Simulation summary

Crystal  Symmetry  Method  Result
CsRbTe  P4/nmm  SevenNet-0 (machine-learned potential)  Voigt–Reuss–Hill shear modulus 4.26 GPa; E_VRH 11.17 GPa; elastic modulus C11 15.24 GPa; elastic modulus C12 8.10 GPa; elastic modulus C13 5.97 GPa; elastic modulus C33 17.62 GPa
RhPdNiAl  F-43m  SevenNet-l3i5 (machine-learned potential)  Voigt–Reuss–Hill shear modulus 35.15 GPa; E_VRH 99.62 GPa; elastic modulus C11 206.7 GPa; elastic modulus C12 196.1 GPa; elastic modulus C44 93.32 GPa; Poisson's ratio from the Hill-averaged bulk and shear moduli 0.417
ordered K0.5Na0.5NbS3  Cm  DFT (PBEsol)  Voigt–Reuss–Hill shear modulus 17.12 GPa; E_VRH 44.18 GPa; Poisson's ratio from the Hill-averaged bulk and shear moduli 0.290; isotropic aggregate V_P 4.178 km/s; v_t (polycrystal) 2.272 km/s; Debye temperature from elastic wave velocities 269.2 K
LaY4As5  C2/m  MACE-MPA-0 (machine-learned potential)  Voigt–Reuss–Hill shear modulus 47.69 GPa; E_VRH 117.3 GPa; Poisson's ratio from the Hill-averaged bulk and shear moduli 0.230; isotropic aggregate V_P 4.936 km/s; v_t (polycrystal) 2.924 km/s; Debye temperature from elastic wave velocities 326.0 K
ordered CdSe0.125Te0.875  R3m  PET-OMat-S (machine-learned potential)  Voigt–Reuss–Hill shear modulus 13.09 GPa; E_VRH 34.97 GPa; elastic modulus C11 56.51 GPa; elastic modulus C12 26.57 GPa; elastic modulus C13 23.02 GPa; elastic modulus C33 60.68 GPa
LiSbO2  P2_1/m  DFT (PBEsol)  Voigt–Reuss–Hill shear modulus 14.15 GPa; E_VRH 34.85 GPa; Poisson's ratio from the Hill-averaged bulk and shear moduli 0.232; isotropic aggregate V_P 2.954 km/s; v_t (polycrystal) 1.745 km/s; Debye temperature from elastic wave velocities 236.8 K
ordered Mg0.5Cd0.25Zn0.25O  Cmmm  DFT (PBEsol)  Voigt–Reuss–Hill shear modulus 78.97 GPa; E_VRH 203.7 GPa; maximum zone-centre phonon frequency ω_max of the modelled cell 550.1 cm^-1; E_mix (ref. Cd3ZnO4 and Mg3ZnO4, both Cmmm) 56.45 meV/atom; Poisson's ratio from the Hill-averaged bulk and shear moduli 0.290; isotropic aggregate V_P 6.823 km/s
Ni3Co2Pt  Pm  EAM (force field)  Voigt–Reuss–Hill shear modulus 66.04 GPa; E_VRH 177.4 GPa; maximum zone-centre phonon frequency ω_max of the modelled cell 302.7 cm^-1; E_mix (ref. NiPt and NiCo, both P2/m) -30.04 meV/atom; Poisson's ratio from the Hill-averaged bulk and shear moduli 0.343; isotropic aggregate V_P 4.822 km/s
SnPbSi8Ge8C2  P1  r2SCAN meta-GGA  Voigt–Reuss–Hill shear modulus 57.60 GPa; E_VRH 140.9 GPa; maximum zone-centre phonon frequency ω_max of the modelled cell 706.1 cm^-1; E_mix (ref. SnSi4Ge4C and PbSi4Ge4C, both Cm) 0.414 meV/atom; Poisson's ratio from the Hill-averaged bulk and shear moduli 0.223; isotropic aggregate V_P 5.822 km/s
BaZn2AlSn  I4mm  PET-MAD-S 1.6 (machine-learned potential)  Voigt–Reuss–Hill shear modulus 13.52 GPa; E_VRH 36.96 GPa; elastic modulus C11 85.25 GPa; elastic modulus C12 17.45 GPa; elastic modulus C13 32.88 GPa; elastic modulus C33 79.48 GPa
Ge2S3Se  Cm  PET-OMat-S+D3(BJ) (machine-learned potential)  Voigt–Reuss–Hill shear modulus 8.64 GPa; E_VRH 21.92 GPa; Poisson's ratio from the Hill-averaged bulk and shear moduli 0.268
SrAl2Ge2O8  P-3  SevenNet-l3i5 (machine-learned potential)  Voigt–Reuss–Hill shear modulus 34.58 GPa; E_VRH 90.79 GPa; elastic modulus C11 147.5 GPa; elastic modulus C12 70.64 GPa; elastic modulus C13 45.65 GPa; elastic modulus C33 118.7 GPa
Ti2PBi  P6_3/mmc  PET-MAD-S 1.6 (machine-learned potential)  Voigt–Reuss–Hill shear modulus 69.93 GPa; E_VRH 172.5 GPa; elastic modulus C11 183.2 GPa; elastic modulus C12 63.90 GPa; elastic modulus C13 73.08 GPa; elastic modulus C33 184.7 GPa
ordered Hf0.5Zr2.5C2N  C2/m  SevenNet-l3i5 (machine-learned potential)  Voigt–Reuss–Hill shear modulus 134.0 GPa; E_VRH 336.6 GPa; maximum zone-centre phonon frequency ω_max of the modelled cell 635.0 cm^-1; E_mix (ref. Zr3C2N and Hf3C2N, both P-3m1) 2.328 meV/atom; Poisson's ratio from the Hill-averaged bulk and shear moduli 0.256; isotropic aggregate V_P 7.293 km/s
Ca2SnTe3  Immm  r2SCAN meta-GGA  Voigt–Reuss–Hill shear modulus 25.17 GPa; E_VRH 62.73 GPa; Poisson's ratio from the Hill-averaged bulk and shear moduli 0.246; isotropic aggregate V_P 3.898 km/s; v_t (polycrystal) 2.262 km/s; Debye temperature from elastic wave velocities 233.7 K
Hg2InSe  C2/m  DFT (PBEsol)  Voigt–Reuss–Hill shear modulus 5.62 GPa; E_VRH 14.69 GPa; Poisson's ratio from the Hill-averaged bulk and shear moduli 0.306; isotropic aggregate V_P 1.494 km/s; v_t (polycrystal) 0.789 km/s; Debye temperature from elastic wave velocities 87.16 K
Ba6Au3Sb2As  Immm  r2SCAN meta-GGA  Voigt–Reuss–Hill shear modulus 19.70 GPa; E_VRH 49.90 GPa; E_mix (ref. Ba2AuSb and Ba2AuAs, both Fm-3m) 0.678 meV/atom; Poisson's ratio from the Hill-averaged bulk and shear moduli 0.266; isotropic aggregate V_P 2.962 km/s; v_t (polycrystal) 1.672 km/s
Fe5Pt3Pd2  P4/mmm  MACE-MPA-0 (machine-learned potential)  Voigt–Reuss–Hill shear modulus 80.24 GPa; E_VRH 210.4 GPa; elastic modulus C11 346.8 GPa; elastic modulus C12 91.30 GPa; elastic modulus C13 146.8 GPa; elastic modulus C33 221.3 GPa
ordered ZnS0.25Te0.125Se0.625  Pm  Stillinger-Weber (force field)  Voigt–Reuss–Hill shear modulus 33.74 GPa; E_VRH 88.51 GPa; maximum zone-centre phonon frequency ω_max of the modelled cell 432.0 cm^-1; E_mix (ref. Zn4STe3 and Zn4SSe3, both R3m) 10.21 meV/atom; Poisson's ratio from the Hill-averaged bulk and shear moduli 0.312; isotropic aggregate V_P 4.952 km/s
AgNb3O8  Cm  MACE-MPA-0 (machine-learned potential)  Voigt–Reuss–Hill shear modulus 34.85 GPa; E_VRH 93.90 GPa; Poisson's ratio from the Hill-averaged bulk and shear moduli 0.347
Rb2TeCl6  I4/m  DFT (PBEsol)  Voigt–Reuss–Hill shear modulus 4.69 GPa; E_VRH 12.36 GPa; elastic modulus C11 21.42 GPa; elastic modulus C12 6.26 GPa; elastic modulus C13 8.42 GPa
ordered PbCdS1.5Te0.5  Cm  PET-MAD-S 1.6 (machine-learned potential)  Voigt–Reuss–Hill shear modulus 15.46 GPa; E_VRH 42.12 GPa; Poisson's ratio from the Hill-averaged bulk and shear moduli 0.363; isotropic aggregate V_P 3.204 km/s; v_t (polycrystal) 1.487 km/s; Debye temperature from elastic wave velocities 169.1 K
ordered Mo0.5W0.5Ni4  P2/m  PET-OMat-S (machine-learned potential)  Voigt–Reuss–Hill shear modulus 59.57 GPa; E_VRH 162.8 GPa; maximum zone-centre phonon frequency ω_max of the modelled cell 295.5 cm^-1; Poisson's ratio from the Hill-averaged bulk and shear moduli 0.367; isotropic aggregate V_P 5.234 km/s; v_t (polycrystal) 2.401 km/s
NbCuAl  I4mm  PET-OMat-S (machine-learned potential)  Voigt–Reuss–Hill shear modulus 73.20 GPa; E_VRH 188.6 GPa; elastic modulus C11 241.4 GPa; elastic modulus C12 96.35 GPa; elastic modulus C13 120.9 GPa; elastic modulus C33 182.5 GPa